Calculated properties

formula, space group, case, theory, remark, result, experiment
trigonal ordered In₀.₁₂₅Ga₀.₂₅Al₀.₆₂₅N, #156, "neutral missing nitrogen atom (V_N) (site 7 of 8), simulation box of 64 atoms", r2SCAN, -, calculated largest gap near EF 0.867 eV; calculated highest occupied to lowest unoccupied eigenvalue gap 0.084 eV, -
tetragonal NiIrCaP₂, #119, -, optB88-vdW, -, formation energy per atom -0.81 eV per atom, -
YAlO3, Pmc21, -, PBEsol, -, lowest zone-center optical phonon frequency (negative if imaginary) 118.1 1/cm, -
orthorhombic Ni₁₇Nb, #38, pair in the close arrangement, r2SCAN, -, electronic density of states near the Fermi level (within about 0.4 eV) 1.326 states/eV per atom; near-EF spin polarization -64.85 %; net spin magnetic moment per cell 17.25 μB; highest spin magnetic moment among all atomic sites 0.712 μB, -
L12 GaFe₃, -, "mercury-on-gallium substitution (Hg_Ga), 25% Hg doping", HSE06, -, net spin magnetic moment per cell 33.92 μB; highest spin magnetic moment among all atomic sites 3.046 μB, -
Cd3ZnS2Te2, Pmm2, "I substituting for Te (next to 2 Cd and 2 Zn), 1 in 8", r2SCAN, -, ΔE_sub 0.97 eV, -
Pd4CrCu11, Ama2, far pair, PBEsol, -, electronic density of states near the Fermi level (within about 0.4 eV) 0.445 states/eV per atom; near-EF spin polarization 29.01 %; net spin magnetic moment per cell 6.596 μB; highest spin magnetic moment among all atomic sites 2.935 μB; pairwise interaction energy ΔE_int (positive = repulsive) -0.003 eV, -
monoclinic Ga₂S₃, #8, "(010) slab, film 7.3 angstroms in thickness", HSE06, "doubtful: the cells may differ in a second way, such as a distortion that only some of them made, so their differences needn't come from the stated change", calculated energy band gap 3.55 eV, "bulk Ga2S3 (α, monoclinic, Cc): optical gap 3.44 eV"
orthorhombic ordered Mg₀.₂Zn₀.₈Se₀.₈Te₀.₂, #44, -, HLE16, doubtful, hole effective mass (harmonic mean over directions) 0.589 m_e, -
chalcopyrite ZnSiAs₂, -, "cobalt-on-silicon substitution (Co_Si), site fraction 1/10", PBEsol+DMFT, -, highest long-lived on-site d-electron moment in the paramagnetic (PM) phase 0.848 μB; max. instantaneous d moment 1.619 μB, -
rhombohedral ordered Ga₀.₂Al₀.₈As₀.₂Sb₀.₈, #160, "tellurium-on-antimony substitution (Te_Sb) (site 3 of 4), site fraction 1/28", OFR2, doubtful: it includes the strain energy of another functional's geometry, ΔE_sub -0.12 eV, -
TiTaIr2, P4/mmm, "(110) surface, 4.1 Å film", r2SCAN, -, vacuum work function 4.40 eV, -